DFT results

| Compound | Space group | Case | Theory | Remark | Result | expt. |
|---|---|---|---|---|---|---|
| orthorhombic Sr<sub>2</sub>Pd<sub>3</sub> | Cmce, No. 64 | - | PBEsol | - | formation energy from the elements -0.59 eV atom⁻¹ | - |
| HfRh6Si4 | P-6m2 | - | vdW-DF3-opt2 | - | density of states within about 0.4 eV of the Fermi energy 0.407 states/eV per atom | - |
| trigonal BaCa<sub>3</sub>Al<sub>8</sub> | P3m1, No. 156 | - | SG4 | - | density of states within about 0.4 eV of the Fermi energy 0.507 states/eV per atom | - |
| monoclinic CoNiInSb | P2<sub>1</sub>, No. 4 | (100) slab, 9.7-Å-thick slab | PBEsol | - | density of states within about 0.2 eV of the Fermi energy 0.882 states/eV per atom | - |
| PbZrF6 | Cmme | (110) surface, 6.2 Å film | r2SCAN | - | conduction band minimum below the vacuum level 2.60 eV | - |
| WCr | - | (001) film, about 12 Å thick, with Ta for the outermost W | HISS | - | computed band gap 0.00 eV | - |
| tetragonal CaSiN<sub>2</sub> | I-42d, No. 122 | (110) slab, 5.5-Å-thick slab | r2SCAN | - | computed smallest valence-to-conduction band gap at the same k-point 2.903 eV | bulk CaSiN2 (orthorhombic, Pbca): optical gap = 4.16 eV (powder, diffuse reflection spectrum) |
| tetragonal Rh<sub>2</sub>Pt<sub>3</sub> | I4/mmm, No. 139 | (001) slab, 9.7-Å-thick slab | PBEsol | - | surface energy σ 2.13 J/m² | - |
| monoclinic Sc<sub>2</sub>Ga<sub>3</sub>AlN<sub>6</sub> | P2/m, No. 10 | Va<sub>Ga</sub><sup>0</sup> defect (site 2 of 2), 24-atom simulation cell | HSE06 | - | computed maximum bandgap in the neighbourhood of the Fermi energy 1.848 eV; computed energy gap between occupied and unoccupied states 0.000 eV; total spin moment per cell 3 μB; maximum site-projected spin moment 0.353 μB | - |
| monoclinic PbMn<sub>2</sub>Br<sub>6</sub> | C2/m, No. 12 | - | r2SCAN+rVV10 | - | total magnetic moment per atom 1.11 Bohr magnetons per atom | - |
| Pd4Cu3As | I4/mmm | Ga substituting for As, 1 in 4 | PBEsol | - | density of states within about 0.4 eV of the Fermi energy 0.386 states/eV per atom | - |
| TiPt9Cu2 | P4/mmm | neutral Cu vacancy, 48-atom cell | r2SCAN | - | mean outward displacement of first-shell atoms from the defect site -0.024 Å; displacement d<sub>max</sub> of the most displaced host atom 0.038 Å | - |
| monoclinic HfSn<sub>2</sub>S<sub>2</sub>Te<sub>3</sub>Se | Cm, No. 8 | - | rev-vdW-DF2 | - | density 6.064 g/cm³; mean nearest-neighbour distance 2.659 Å; lattice parameter along the a axis 14.03 Å; b lattice parameter 3.791 Å; cell parameter along the c axis 9.995 Å; conventional unit-cell parameter β 104.1 deg | - |
| hexagonal TiCuAl | P-6m2, No. 187 | - | r2SCAN-L | - | computed band gap 0.00 eV | - |
| monoclinic Ta<sub>3</sub>NbV | C2/m, No. 12 | (100) slab, 6.6-Å-thick slab | LDA | - | density of states within about 0.2 eV of the Fermi energy 1.461 states/eV per atom | - |
| B2 IrAl | Pm-3m, No. 221 | Rh<sub>Ir</sub> defect, 1/16 substitution | PBEsol | - | substitution energy E<sub>sub</sub> -0.36 eV | - |
| TiCoNi2Si2 | P21/m | - | PET-OMat-S (machine-learned potential) | - | bulk modulus K 187 GPa | - |
| V3Cu2 | I4/mmm | (001) surface, 6.9 Å film | PET-OMat-S (machine-learned potential) | - | surface energy σ 1.94 J/m² | - |
| monoclinic La<sub>4</sub>RhIn | C2/c, No. 15 | (001) slab, 11.2-Å-thick slab | HSE06 | - | computed band gap 0.00 eV | - |
| rhombohedral InGa<sub>4</sub>As<sub>3</sub>Sb<sub>2</sub> | R3m, No. 160 | Ge<sub>Ga</sub> defect (next to 3 As and 1 Sb), 1/12 substitution | PBEsol | doubtful: it relaxed to a cell whose proportions differ from the given one's by over 8% | substitution energy E<sub>sub</sub> 1.07 eV | - |
| WCl4 | C2/m | neutral W vacancy, 40-atom cell | rVV10 | - | total spin moment per cell 0.000 μB; maximum site-projected spin moment 0.118 μB | - |
| Co4Ni6CuRu | I4/mmm | - | r2SCAN | - | total magnetic moment per atom 1.12 Bohr magnetons per atom | - |
| tetragonal TiPd<sub>3</sub> | I4/mmm, No. 139 | (100) slab, 5.8-Å-thick slab | r2SCAN | - | work function 4.48 eV | - |
| tetragonal BaCrNiAs<sub>2</sub> | I-4m2, No. 119 | Cr<sub>As</sub><sup>0</sup> defect, supercell size: 25 atoms, reference: pure elements | r2SCAN | doubtful | defect formation enthalpy ΔH<sub>f</sub> 4.30 eV | - |
| orthorhombic Ga<sub>2</sub>Al<sub>3</sub>N<sub>5</sub> | Imm2, No. 44 | - | PET-OMat-S (machine-learned potential) | - | V/N 11.1 Å³/atom | - |
| orthorhombic BaCaSn<sub>2</sub>O<sub>6</sub> | Pmn2<sub>1</sub>, No. 31 | Ca<sub>Ba</sub><sup>0</sup> defect, 40-atom simulation cell | HISS | - | computed maximum bandgap in the neighbourhood of the Fermi energy 4.258 eV; computed energy gap between occupied and unoccupied states 4.258 eV | - |
| orthorhombic Sc<sub>2</sub>ZrNiAu<sub>2</sub>Al<sub>3</sub> | Amm2, No. 38 | (010) slab, 18.7-Å-thick slab | HSE06 | - | work function 3.85 eV | - |
| monoclinic ScHf<sub>2</sub>ZrN<sub>4</sub> | P2/m, No. 10 | Va<sub>Zr</sub><sup>0</sup> defect, 32-atom simulation cell | PBEsol | - | density of states within about 0.4 eV of the Fermi energy 0.229 states/eV per atom | - |
| Y2Cu2Te | P-6m2 | Ni substituting for Cu (site 2 of 2), 1 in 12 | r2SCAN | - | lattice parameter along the a axis 4.119 Å; cell parameter along the c axis 7.855 Å; avg. dopant–NN distance (3 neighbors) 2.373 Å; relative change in volume per atom -0.362 % | - |
| CaNbO4 | P-1 | - | MACE-MPA-0 (machine-learned potential) | - | lowest ω<sub>opt</sub>(Γ) (< 0 if imaginary) 74.30 cm⁻¹ | - |
| orthorhombic Sr<sub>2</sub>MgBi<sub>2</sub> | Cmc2<sub>1</sub>, No. 36 | - | HSE06 | - | lattice parameter along the a axis 4.870 Å; b lattice parameter 18.18 Å; cell parameter along the c axis 8.105 Å; density 5.715 g/cm³; mean nearest-neighbour distance 3.116 Å; minimum interatomic distance 2.908 Å | - |
| rhombohedral Co<sub>3</sub>Ge<sub>2</sub> | R-3m, No. 166 | (10-11) slab, 8.3-Å-thick slab | PBEsol+DMFT | - | largest paramagnetic-state d-shell local moment at long times 0.860 μB; highest instantaneous on-site magnetic moment of the d electrons 1.575 μB; mass enhancement m*/m 1.892 | - |